Computed values

r2SCAN+SOC predicts that holes in Ag2Ga2SeS3 [C2] has a peak τ-scaled power factor σS²/τ at 300 K under the constraint abs(S) ≥ 100 μV K⁻¹ of 16 ×10¹⁰ W/(m K² s).